Calculated properties

monoclinic PtSbAs(100) [P2_1/c], slab thickness = 12.5 Å by BEEF-vdW (remark: doubtful: it includes the strain energy of another functional's geometry) => surface formation energy 0.79 J m⁻²
tetragonal Ni5AuTe8 [I-4m2], Zn(Ni) defect (4-fold site), site fraction 1/10 by PBEsol => substitutional energy 0.05 eV
tetragonal Sn3GeSi2 [I-4m2], V(Sn)× defect (next to 4 Si), 30-atom supercell, elemental reference states by SevenNet-l3i5 (machine-learned potential) => defect formation energy 1.64 eV
tetragonal AuAgCs2Cl2Br4(100) [I4/mmm], slab thickness = 3.8 Å by HSEsol => theoretical VBM–CBM gap 2.15 eV